formula  functional  remark  result
InxGa1−xP (x = 0.3125)/Ge heterojunction grown on GaAs(110)  HSE06 + spin-orbit coupling  -  VBO (In0.3125Ga0.6875P − Ge) -0.965 eV; calculated E_g(In0.3125Ga0.6875P) 1.924 eV; calculated E_g(Ge) 0.711 eV
YAl0.5Sc0.5O3/KTaO3 on SrTiO3(001)  a dielectric-dependent hybrid + spin-orbit coupling  -  VBO (YAl0.5Sc0.5O3 − KTaO3) 0.059 eV; calculated E_g(YAl0.5Sc0.5O3) 6.756 eV; calculated E_g(KTaO3) 3.854 eV
CdSe/AlSb heterojunction grown on GaSb(110)  HSE06 + spin-orbit coupling  -  VBO (CdSe − AlSb) -1.237 eV; calculated E_g(CdSe) 1.389 eV; calculated E_g(AlSb) 1.433 eV
BaZrO3/PbHfO3 heterojunction grown on PbHfO3(001)  a dielectric-dependent hybrid + spin-orbit coupling  -  VBO (BaZrO3 − PbHfO3) -1.063 eV; calculated E_g(BaZrO3) 5.282 eV; calculated E_g(PbHfO3) 3.484 eV
β-AlGaO3/β-(AlxGa1−x)2O3 (x = 0.625) heterojunction grown on β-Ga2O3(010)  a dielectric-dependent hybrid + spin-orbit coupling  this method failed a lab check: barrier for holes  VBO (β-AlGaO3 − β-Al1.25Ga0.75O3) 0.065 eV
In0.125Ga0.875N/Al0.25Ga0.75N on GaN(0001)  HSE06 + spin-orbit coupling  this method failed a lab check: barrier for holes  VBO (In0.125Ga0.875N − Al0.25Ga0.75N) 0.308 eV
In0.1875Al0.4375Ga0.375N/GaN heterojunction grown on GaN(10−10)  HSE06 + spin-orbit coupling  this method failed a lab check: barrier for holes  VBO (In0.1875Al0.4375Ga0.375N − GaN) -0.102 eV
BaTiO3/BiAl0.5Sc0.5O3 on BaTiO3(001)  a dielectric-dependent hybrid + spin-orbit coupling  -  VBO (BaTiO3 − BiAl0.5Sc0.5O3) -0.165 eV; calculated E_g(BaTiO3) 3.187 eV; calculated E_g(BiAl0.5Sc0.5O3) 3.537 eV